DFT results

Calculations on Co2MnPd4Pt [Fmm2, #42] with MACE-MPA-0 (machine-learned potential) yield a volume of 15 Å³ per atom.

With HSE06, we obtain for W2Ru5Co [Amm2] a computed band gap of 0.0 eV.

Calculations on Au4Mn2Pd3 [C2/m, #12] with HSE06 (remark: not the ground state) yield a density of states within about 0.2 eV of the Fermi level of 0.288 states/eV per atom, a spin polarisation near the Fermi level of -8.38 % and a largest spin moment on one atom of 4.543 μB.

Calculations on Hf3In2 [R-3m, #166] (2 GPa) with SCAN+rVV10 yield a density of states within about 0.2 eV of the Fermi level of 0.890 states/eV per atom.

Calculations on CaF6Mn [R-3, #148] with rSCAN yield a largest spin moment on one atom of 2.506 μB.

With r2SCAN, we obtain for Ti2Mo2CN [Imm2] (-4.5% biaxial strain in the (100) plane) a volume of 12 Å³ per atom.

Calculations on CFeGaLa2 [P4/mmm, #123] with PBEsol yield a formation energy of -0.3 eV per atom.

Calculations on CaClCsO6Sr [R3, #146] with HSE06 yield a density of 4.246 g/cm³, a mean distance to the nearest neighbour of 1.909 Å, a lattice constant a of 5.700 Å, a lattice constant c of 16.34 Å and a mean distance from the Cl site to its 6 nearest neighbours of 1.671 Å.

Calculations on ordered Pb2CdSe2.5Te0.5 [P-3m1, #164] with PBEsol yield a lowest optical phonon at the zone centre (negative if imaginary) of 29.30 cm⁻¹.

Calculations on AgCu2PTe4 [I-42m, #121] with PBE0 (remark: doubtful) yield a computed smallest direct gap of 1.460 eV.

Calculations on W2MoS6 [P-6m2] with r2SCAN+D3(BJ) yield a computed band gap of 1.0 eV.

With PBEsol, we obtain for Mn6GaGe [P4/mmm] (+2% biaxial strain in the (100) plane) a volume of 12 Å³ per atom.

With r2SCAN+D3(BJ), we obtain for B5Ga3N5P3 [P3m1, #156] a density of states within about 0.4 eV of the Fermi level of 0.264 states/eV per atom.

Calculations on ordered ZrSe1.6Te0.4 [P3m1, #156] with OFR2 yield a density of states within about 0.4 eV of the Fermi level of 0.226 states/eV per atom.

With r2SCAN+rVV10, we obtain for Cl4OTe [I4/m, #87] a density of 3.367 g/cm³, a mean distance to the nearest neighbour of 2.192 Å, a lattice constant a of 8.585 Å, a lattice constant c of 3.819 Å and a mean distance from the Te site to its first shell of neighbours of 1.910 Å.

Calculations on C2SiW [P63mc, #186] with SCAN yield a density of states within about 0.2 eV of the Fermi level of 0.418 states/eV per atom.

With r2SCAN, we obtain for CoIn8Zr2 [P4/mmm, #123] a formation energy of -0.2 eV per atom.

With r2SCAN, we obtain for Al3As6In4N [R3m, #160] (under biaxial strain of +3% in the (0001) plane) a computed band gap of 0.0 eV.

With PBEsol, we obtain for Al2Co4MoTa [P4/mmm, #123] (under biaxial strain of -1.5% in the (001) plane) a strain normal to the (001) plane of 2.329 %.

Calculations on Mg2Pb3Se5 [R-3m, #166] (under biaxial strain of +1% in the (11-20) plane) with mBEEF yield a computed band gap of 0.7 eV.

With r2SCAN+rVV10, we obtain for CoNbSe2 [P-4m2, #115] ((001) in-plane biaxial strain of +3.6%, no out-of-plane cell relaxation) a density of states within about 0.2 eV of the Fermi level of 0.548 states/eV per atom, a mean Fermi velocity of 2.374 10⁵ m/s, a spin polarisation near the Fermi level of 0.19 %, a largest spin moment on one atom of 1.501 μB, an orbital moment of the most magnetic element of 0.053 μB and an energy relative to the unstrained cell of 24.39 meV/atom.

Calculations on C2H8ZnN2O4Te2 [P21/c, #14] (8 GPa) with B3PW91 yield a computed smallest direct gap of 3.310 eV.

With MS-B86bl, we obtain for Ge2O12Y5 [C2/m, #12] (remark: doubtful: it includes the strain energy of another functional's geometry) a formation energy of -2.8 eV per atom.

Calculations on Cd2Pb2S5Sn [I4mm, #107] (under biaxial strain of +0.5% in the (110) plane) with GAM yield a volume of 27 Å³ per atom.